Calculated properties

rev-vdW-DF2 run on parallel bilayer of BN in Ab Ab stacking, layers pressed together at 0.5 GPa, registry given from bottom to top, anions as capital letters (remark: not checked against measurements; sensitive to the choice of valence shells) finished: energy (enthalpy) relative to Ab Bc stacking = 30.67 meV per unit cell, interlayer spacing between the facing atomic planes = 3.506 Å